Simulation summary

1. tetragonal Sr2CuCoN2 (No. 136): r2SCAN volume 17 Å³/atom